Computed values

## (101)-oriented α-cristobalite SiO2 with 4.9 × 10¹⁴ surface Si-CH3 groups/cm², surface C atom (bonded to 3 H, and to N of the adsorbate; 1.1 Å above the adsorbate-free surface's top heavy atom) beside reacted NF3 (split into CH3F2N (with CH3 from the slab, with no bond to the surface) and F (on Si)), adsorbed at a surface density of 0.61 × 10¹⁴ per cm²
r2SCAN ΔSCF on r2SCAN+rVV10 geometries results
remark: its lab check passed, but had no case like this; other products may be lower
core-level C 1s binding energy (from the vacuum level of the adsorbate-free surface, calibrated to one measured line): 291.28 eV

## a-InGaZnO4 functionalized with OH at 6.9 groups/nm², C atom (in C11H24N3Zr; bonded to H, 2 C and Zr; one of 5 alike) of reacted ZrCp(NMe2)3 (turned into C11H24N3Zr (with H from the slab, on Ga and O)), adsorbed at a surface density of 0.86 × 10¹⁴ per cm²
PBEsol ΔSCF on r2SCAN+rVV10 geometries results
remark: its lab check passed, but had no case like this; one small patch, and a learned potential made the glass; the surface is metastable, as it has a lower form; other products may be lower
core-level C 1s binding energy (from the vacuum level of the adsorbate-free surface, calibrated to one measured line): 289.80 eV

## Mo(110) with half a monolayer of O adsorbed at three-fold hollows in a (2×1) pattern, C atom (in C8H10O2Ru; bonded to O and Ru, and to 3 Mo of the surface) of reacted tricarbonyl(2,3-dimethylbutadiene)ruthenium (split into C8H10O2Ru (on Mo and O) and CO (on Mo)), adsorbed at a surface density of 0.89 × 10¹⁴ per cm²
PBEsol ΔSCF on r2SCAN+rVV10 geometries results
remark: its lab check passed, but had no case like this; other products may be lower
core-level C 1s binding energy (from the Fermi level, calibrated to one measured line): 285.20 eV

## amorphous Si3N4 with 4.3 NH2 and 4.3 NH per nm², C atom (in C6H10; bonded to 3 H and C; one of 2 alike) of reacted 3-hexyne (inserted into a surface Si-N bond), coverage 0.86 per nm²
HSE06 ΔSCF on r2SCAN+rVV10 geometries results
remark: its lab check passed, but had no case like this; one small patch, and a learned potential made the glass; the surface is metastable, as it has a lower form; other products may be lower
core-level C 1s binding energy (from the vacuum level of the adsorbate-free surface, calibrated to one measured line): 288.97 eV

## Ir(111) with one fcc-bound O atom per four top-layer Ir atoms (2×2 periodicity), C atom (in C4H10AlO; bonded to 3 H and C; C-C 1.51 Å) of reacted AlMe2(OiPr) (split into C4H10AlO (on Ir and O) and CH3 (on O)), adsorbed at a surface density of 0.98 × 10¹⁴ per cm²
RPBE ΔSCF on r2SCAN+rVV10 geometries results
remark: its lab check passed, but had no case like this; other products may be lower
core-level C 1s binding energy (from the Fermi level, calibrated to one measured line): 283.99 eV

## bare Si(100) slab with p(2×2) dimer buckling, C atom (bonded to 3 H and C) of intact adsorbed acetic acid, adsorbed at a surface density of 0.85 × 10¹⁴ per cm²
r2SCAN ΔSCF on r2SCAN+rVV10 geometries results
core-level C 1s binding energy (from the vacuum level of the adsorbate-free surface, calibrated to one measured line): 289.45 eV

## (-111)-oriented monoclinic HfO2 after surface hydroxylation (2.3 × 10¹⁴ terminal and 2.3 × 10¹⁴ bridging OH groups/cm²), C atom (in C5HF6O2; bonded to 3 F and C; one of 2 alike) of reacted hexafluoroacetylacetone (enol) (split into C5HF6O2 (on Hf) and H (on O)), adsorbed at a surface density of 0.76 × 10¹⁴ per cm²
HSE06 ΔSCF on r2SCAN+rVV10 geometries results
remark: its lab check passed, but had no case like this; other products may be lower
core-level C 1s binding energy (from the vacuum level of the adsorbate-free surface, calibrated to one measured line): 297.85 eV

## bare RuAl(110), C atom (in C2H6FSi; bonded to 3 H and Si; one of 2 alike) of reacted SiMe3F (split into C2H6FSi (on Ru) and CH3 (on Ru)), coverage 1.00 per nm²
RPBE ΔSCF on r2SCAN+rVV10 geometries results
remark: its lab check passed, but had no case like this; other products may be lower
core-level C 1s binding energy (from the Fermi level, calibrated to one measured line): 283.73 eV

## bare (110) face of NiAl, C atom (in CH3; bonded to 3 H, and to Al and 2 Ni of the surface) of reacted ZnMe2 (split into CH3Zn (on Al and Ni) and CH3 (on Al and Ni)), adsorbed at a surface density of 1.08 × 10¹⁴ per cm²
PBEsol ΔSCF on r2SCAN+rVV10 geometries results
remark: its lab check passed, but had no case like this; other products may be lower
core-level C 1s binding energy (from the Fermi level, calibrated to one measured line): 284.16 eV

## bare monoclinic ZrO2(-111), C atom (in C6H18N3Zr; bonded to 3 H and N; C-N 1.46 Å) of reacted Zr(NMe2)4 (split into C6H18N3Zr (on O and Zr) and C2H6N (on Zr)), coverage 0.75 per nm²
HSE06 ΔSCF on r2SCAN+rVV10 geometries results
remark: its lab check passed, but had no case like this; other products may be lower
core-level C 1s binding energy (from the vacuum level of the adsorbate-free surface, calibrated to one measured line): 289.99 eV

## bare cubic TaN(100), distorted, C atom (bonded to H and 2 C, and to Ta of the surface; C-C 1.40 to 1.43 Å, C-surface Ta 2.74 Å) of intact adsorbed aniline, coverage 0.65 per nm²
r2SCAN ΔSCF on r2SCAN+rVV10 geometries results
remark: its lab check passed, but had no case like this; the thin slab distorts; the surface is metastable, as it has a lower form; the slab is probably too thin, so it may be 0.4 eV off
core-level C 1s binding energy (from the Fermi level, calibrated to one measured line): 284.61 eV

## pristine ruthenium (0001) substrate, C atom (in CH3Cl2Si; bonded to 3 H and Si) of reacted SiMeCl3 (split into CH3Cl2Si (on Ru) and Cl (on Ru)), adsorbed at a surface density of 0.99 × 10¹⁴ per cm²
PBEsol ΔSCF on r2SCAN+rVV10 geometries results
remark: its lab check passed, but had no case like this; other products may be lower
core-level C 1s binding energy (from the Fermi level, calibrated to one measured line): 283.99 eV